Calculated properties

polar orthorhombic ZrO<sub>2</sub> (space group 29) with cation-site Fe at 12.5% and compensating O vacancies on 3.12% of the O sublattice (stress-free, one quasi-random Zr28Fe4O62 cell) was studied in r²SCAN+rVV10, where its effective coordination of Fe atoms equals 5.1, its d<sub>mean</sub>(Fe), bond length equals 1.998 Å, its effective coordination of Zr atoms equals 6.4, its d<sub>mean</sub>(Zr), bond length equals 2.133 Å, its effective coordination of O atoms equals 3.3 and its d<sub>mean</sub>(O), bond length equals 2.116 Å.